HSE06 gives P on Si's site in beta-Si3N4 (space group P63/m) (in its lowest form at each charge) (remark: not checked against measurements) a transition level (1+/1−) above Ev of 4.02 eV, a pressure derivative of the (+1/-1) level position above the valence-band maximum of 16 meV/GPa and a rate of change with pressure of EC − ET for the (+1/-1) level of -2 meV/GPa.
ωB97M-V//r²SCAN+rVV10 predicts that H* on a-Ta₂O₅, OH density 4.7 nm⁻² (at an adsorbate coverage of 0.79 per square nanometre) (remark: not checked against measurements; one small patch, and a learned potential made the glass; the surface is metastable, as it has a lower form) has a binding energy to the surface (negative if bound) of -1.74 eV and a ΔE_ads relative to ½ H₂(g) of 0.62 eV.
LDA predicts that polar o-HfO₂ with 6.25% of the cations replaced by Y and 1.56% of the O sites left vacant as compensation ((001) film, in-plane biaxial strain -1%, a single quasi-random Hf₃₀Y₂O₆₃ configuration) (remark: not checked against measurements) has a cell length a of 5.142 Å, a unit-cell dimension along the b axis of 4.943 Å and a lattice constant c of 5.062 Å.
LC-ωPBE-D3(BJ)/SMD//B3LYP-D4 gives the aqueous cleavage of the Si-Cl bond of SiCl(OH)2-Cl by F⁻ (3 further explicit waters, etchant at 1 mol/L, associative path) (remark: this method missed its lab check; the change with temperature is unreliable) a log10 of the Eyring rate constant per bond (s⁻¹) at 80 °C and 1 M etchant of 5.4.
PBE0-D3(BJ)//ωB97X-D3(BJ) gives CHF₂⁻ formation through loss of neutral CH₃ in DEA to gaseous CH₃CHF₂ (parent molecule: 1,1-difluoroethane) (remark: not checked against measurements) a thermochemical onset at 0 K of 3.51 eV.
r2SCAN predicts that an O atom (bonded to 1 In and 3 Zn; 3.87 Å from the defect) at interstitial H (charge +1; as a hydroxyl; nearest metals Zn at 2.4 Å, Zn at 2.4 Å, In at 2.5 Å, Zn at 2.8 Å and In at 2.9 Å) in amorphous In-Ga-Zn oxide (In:Ga:Zn = 5:1:6) (remark: not checked against measurements; a learned potential made the glass; without the cell's charged background, about 0.2 eV higher per unit of positive charge; with the core hole its sign may differ) has a ΔEB(O 1s, initial state) with respect to the pristine-film O average of 0.32 eV and an O 1s binding energy shift in the initial-state approximation, relative to the same atom without the defect of 0.03 eV.
r²SCAN+rVV10 gives the ligand transfer F* + Zn(CH3)2 → CH3* + ZnF(CH3), which hands CH3 to a top Al atom (originally bonded to 3 O and 3 F) on surface-fluorinated α-Al₂O₃(0001), 15.3 F nm⁻² (1.37 nm² surface cell) (remark: not checked against measurements; a surface atom is also pulled from its site; the product has a lower form) a net reaction energy including product desorption, relative to the separated reactants of 3.19 eV and an energy of the desorbed gaseous product relative to its adsorbed state of 2.05 eV.
r2SCAN gives an O atom (bonded to 1 In, 1 Ga and 1 Zn at 1.80 to 2.08 Å) in amorphous In-Ga-Zn oxide (In:Ga:Zn = 2:2:1) (defect-free, quenched sample 8) (remark: such values missed their lab check; a learned potential made the glass) a ¹⁷O quadrupolar coupling constant C_Q of 5.08 MHz and an electric field gradient asymmetry parameter of 0.59.
PBEsol at r²SCAN's lattice predicts that the complex formed by a Be substitutional on Si and interstitial O (Be_{Si}–Oᵢ) in 4H-SiC (4H polytype, charge state -2, point group Cs) has an O–C bond length at the defect of 1.417 Å and a Be–O bond length at the defect of 1.538 Å.
r²SCAN with semicore states gives an O atom (bonded to 1 In, 1 Ga and 1 Zn at 1.84 to 2.10 Å) in amorphous In-Ga-Zn oxide (In:Ga:Zn = 2:1:1) (defect-free, quenched sample 2) (remark: such values missed their lab check; a learned potential made the glass) a ¹⁷O quadrupolar coupling constant C_Q of 4.64 MHz.
transition-state theory on HSE06-D3(BJ)//r²SCAN+rVV10 gives bis(cyclopentadienyl)ruthenium adsorbed on a full inhibitor layer of bis(dimethylamino)dimethylsilane (bound by SiMe2(NMe2)2 + H* → SiC4H12N* + C2H7N; 2.1 per nm²) on a-SiO₂ with an OH site density of 4.1 sites/nm² (1.45 nm² supercell) (remark: not checked against measurements; one patch of a glass that a learned potential made; the slab has a lower form; with estimated vibrations) an Arrhenius parameter Ea of molecular desorption at 250 °C of 0.66 eV, a log10 of the rate constant for non-dissociative desorption in s⁻¹ at 150 °C of 8.4, a log10 of the rate constant for non-dissociative desorption in s⁻¹ at 250 °C of 9.9 and a log10 of the rate constant for non-dissociative desorption in s⁻¹ at 350 °C of 10.9.
HSE06 gives an O vacancy close to the o-Hf₀.₅Zr₀.₅O₂(100)/a-SiO₂ heterointerface (3.0 Å into the orthorhombic Hf0.5Zr0.5O2 from interface 1, at a site bonded to 2 Hf + 2 Zr, Fermi level at the VBM of orthorhombic Hf0.5Zr0.5O2, against O2 molecules) (remark: one site in one model; not checked against measurements) a formation energy for a defect charge of +1 of 2.13 eV, a formation energy for a defect charge of 0 of 6.27 eV, a formation energy for a defect charge of -1 of 11.35 eV and a formation energy for a defect charge of -2 of 16.53 eV.
r²SCAN+rVV10//rev-vdW-DF2 predicts that an adsorbed C₆H₆ layer on the Si-terminated (021) surface of C49-phase TiSi₂ (lattice constants a < c < b) (surface cell area 1.9 nm²) (remark: not checked against measurements) has an average adsorption energy per adsorbate at a coverage of 0.5 nm⁻² (negative if bound) of -0.51 eV, an average adsorption energy per adsorbate at a coverage of 1.1 nm⁻² (negative if bound) of -0.50 eV, an average adsorption energy per adsorbate at a coverage of 1.6 nm⁻² (negative if bound) of -0.51 eV and an average adsorption energy per adsorbate at a coverage of 2.1 nm⁻² (negative if bound) of -0.50 eV.
PBEsol predicts that rhodium cluster (n = 3) on a bare ZrN(100) substrate (unreacted on the surface) (remark: the same calculation in r2SCAN+rVV10 missed its lab check) has an energy of the heaped or upright form less the flat-lying form of 0.89 eV.
rev-vdW-DF2//r²SCAN+rVV10 predicts that AlMe2Cl on the (110) face of bare In₀.₅Ga₀.₅As (molecularly adsorbed at 0.69 per nm²) (remark: the same calculation in r2SCAN+rVV10 missed its lab check; the alloy is an ordered stand-in; counts from the monomer, though the vapour can be largely dimers) has a binding energy to the surface (negative if bound) of -1.41 eV.
LDA gives monoclinic (P21/c) ZrO₂ with La on 6.25% and Gd on 6.25% of cation sites and compensating vacancies on 3.12% of O sites (stress-free, Zr₂₈La₂Gd₂O₆₂ SQS supercell, one configuration) (remark: not checked against measurements) a shortest edge length of the pseudo-cubic unit cell of 5.137 Å, a bpc (apc ≤ bpc ≤ cpc) of 5.211 Å and a length of the longest pseudocubic cell edge of 5.267 Å.